Simulation summary

DFT (PBE) predicts that ordered Ga0.75Al0.25As (P3m1) has a lattice constant a of 4.062 Å and a unit cell dimension c of 13.37 Å.
DFT (r2SCAN) gives a (001)-oriented surface of barium iridium oxide (Ba2IrO4) (I4/mmm) (6.5-Å-thick slab) an electron work function of 2.04 eV.
BLYP predicts that cesium rubidium tin iodide (CsRbSnI6) (F-43m) (remark: doubtful: the gap is so narrow that the bands may be inverted) has an electron effective mass m* of 0.31 m_e.
DFT (PBEsol) predicts that iron cobalt nickel boride (Fe6CoNiB8) (Pm) has a V/N of 7.7 Å3/atom.
PBE+D3(BJ) gives the (11-20) surface of InAlNSb (R3m) (3.9 Å film) an ionization potential of 5.20 eV.
DFT (PBEsol) gives Sn2GeSiO8 (C2) a VRH shear modulus G of 13.48 GPa, a VRH Young's modulus of 27.16 GPa, a polycrystalline longitudinal sound velocity of 2.602 km s⁻¹, an aggregate shear-wave velocity VS of 1.833 km s⁻¹ and an elastic Debye temperature θD of 234.6 K.
r2SCAN+D3(BJ) predicts that a neutral vacancy on the sulfur sublattice (V_{S}) (site 1 of 3) in ordered MoS0.75Se1.25 (P3m1) (36-atom cell, chemical potentials of the pure elements) has a defect formation enthalpy ΔHf of 3.52 eV.
DFT (PBEsol) gives a (11-20)-oriented Cr2NCl surface (P3m1) (6.3-Å-thick slab) (remark: doubtful) an average DOS within approximately ±0.2 eV of the Fermi level of 0.775 states/eV per atom.
DFT (PBE) gives rocksalt ScS (Fm-3m) an average DOS within approximately ±0.4 eV of the Fermi level of 0.529 states/eV per atom.
PBE+D3(BJ) gives potassium rubidium sodium telluride (K3RbNa4Te4) (P-43m) (remark: doubtful) a reciprocal of the direction-averaged inverse hole effective mass of 8.657 m_e.
r2SCAN+rVV10 gives niobium tungsten molybdenum sulfide (NbW2MoS8) (P-6m2) a lattice constant a of 3.212 Å and a unit cell dimension c of 24.76 Å.
DFT (PBEsol) gives a (001)-oriented FeB-type YNi surface (5.5-Å-thick slab) a calculated bandgap of 0.00 eV.
rev-vdW-DF2 gives ordered W0.75Mo0.25Se2 (P-6m2) a calculated largest gap near EF of 0.782 eV and a calculated E_gap (HOMO-LUMO) of 0.782 eV.
DFT (PBE) gives the (010) surface of In2AlSb2As (Imm2) (13.3 Å film) an ionization potential of 4.41 eV.
DFT (PBEsol) gives ordered Zr0.5Ti0.5Li (Imma) a ρ of 3.247 g/cc, a mean nearest-neighbour distance of 2.886 Å, a lattice constant a of 4.127 Å, a lattice constant b of 4.173 Å, a unit cell dimension c of 18.17 Å and a Zr–neighbour distance averaged over the 12 closest atoms of 3.006 Å.
hybrid DFT (HSE06) gives manganese substituting for lithium (Mn_{Li}) in LiHS (Pmc21) (25% Mn doping) a calculated largest gap near EF of 1.800 eV, a calculated E_gap (HOMO-LUMO) of 0.516 eV, a net spin magnetic moment per cell of 4 μ_B and a largest atomic spin magnetic moment of 4.019 μ_B.